Neutral antisite Al on the Pd sublattice (12-fold site) in tetragonal intermetallic Pd3Al in P4/mbm (32 atoms/cell) was studied in HSEsol, where its near-Fermi-level density of states (DOS, window half-width ≈ 0.4 eV) equals 0.261 states/eV per atom.
A C-on-N substitution (site 7 of 8) in trigonal ZrTa4Nb3N8 (zirconium tantalum niobium nitride) in P3m1 (dopant: C, 12.5%) was studied in DFT (LDA), where its near-Fermi-level density of states (DOS, window half-width ≈ 0.4 eV) equals 0.289 states/eV per atom.
Within DFT (PBEsol), monoclinic Fe8Pt7Sb (iron platinum antimonide) in C2/m (distant pair) is found to have a near-Fermi-level density of states (DOS, window half-width ≈ 0.4 eV) of 0.769 states/eV per atom, an electron spin polarization in an energy window around EF of -44.04 %, a total magnetic moment per cell of 49.36 μ_B, a largest atomic spin magnetic moment of 2.895 μ_B and an energy of the pair relative to the two isolated defects of 0.129 eV.
An As-on-Ge substitution in orthorhombic La4GeTe3 in Cmmm (on 1 of 4 sublattice sites) was studied in rev-vdW-DF2, where its near-Fermi-level density of states (DOS, window half-width ≈ 0.4 eV) equals 0.435 states/eV per atom.